| Formula | System | Method | Remark | Isotropic ²⁷Al hyperfine coupling a [MHz] | Axial ²⁷Al hyperfine coupling b (A∥ = a + 2b) [MHz] |
|---|---|---|---|---|---|
| aluminum nitride (AlN) | interstitial H atom complexed with C substituting for N (Hᵢ–C_N), charge -1, spin 1/2, about Cs symmetry, nucleus: Al with 3 N at 1.90 to 1.92 Å and 1 C at 1.92 Å, 3.64 Å from the atom with the most spin | DD-PBE0 on HSE06 geometries | this charge is never the stable one; the isotropic part lacks core polarization | 172 | 12.1 |
| α-aluminium oxide | O interstitial (Oᵢ), charge -1, spin 1/2, about C2 symmetry, nucleus: Al with 6 O at 1.86 to 1.99 Å, 2.78 Å from the atom with the most spin, mean of 2 alike | HSE | this charge is never the stable one; the isotropic part lacks core polarization | -0.59 | 0.54 |